Simulation summary

With r²SCAN on r²SCAN+rVV10 geometries, we obtain for a surface Si atom (bonded to N and 2 Si, and to O of the adsorbate; 1.5 Å below the adsorbate-free surface's top heavy atom) beside reacted acetylacetone (enol) (inserted into a surface Si-Si bond) on Si(100)-(2×1), with one NH2 and one H on each dimer, and every NH2 on the same side of the row (coverage 0.85 per nm²) (remark: other products may be lower) a ground-state q$_{Bader}$(Si) of 1.58 e and a net Bader charge of the core-ionized silicon atom, core-hole charge included of 0.81 e.
With DFT (r2SCAN), we obtain for Sn on Si's site next to interstitial O in alpha-quartz SiO2 (P3221) (charge -2) a net atomic charge from Bader analysis for one Si atom 2.9 Å from the center of the defect of 3.23 e, a net atomic charge from Bader analysis for one O atom 3.0 Å from the center of the defect of -1.62 e, a net atomic charge from Bader analysis for one O atom 3.1 Å from the center of the defect of -1.58 e, a net atomic charge from Bader analysis for one Si atom 3.2 Å from the center of the defect of 3.22 e, an average net Bader charge of 3 oxygen atoms at a distance of 3.3 Å from the defect centre of -1.62 e and a net atomic charge from Bader analysis for one Si atom 3.6 Å from the center of the defect of 3.22 e.